According to ωB97X-D3(BJ), the reaction of TaI5 with Si2Cl6 to form Ta(SiCl3)I4 and SiCl3I in the gas phase has a Ta-I distance (reacting bond in the first reactant) of 2.61 Å, a Ta-I Mayer bond order (reacting bond in the first reactant) of 1.26, a Hirshfeld charge on the Ta in the first reactant of 0.34 e, a Si-Si distance (reacting bond in the second reactant) of 2.31 Å, a Si-Si Mayer bond order (reacting bond in the second reactant) of 0.90 and a Hirshfeld charge on the Si at the reaction site in the second reactant of 0.24 e. At the ωB97X-D3(BJ) level, the gas-phase protolysis TaClI4 + HCl → TaCl2I3 + HI shows a Ta-I distance (reacting bond in the first reactant) of 2.61 Å, a Ta-I Mayer bond order (reacting bond in the first reactant) of 1.26, a Hirshfeld charge on the Ta in the first reactant of 0.38 e, a H-Cl distance (reacting bond in the second reactant) of 1.28 Å and a H-Cl Mayer bond order (reacting bond in the second reactant) of 0.99.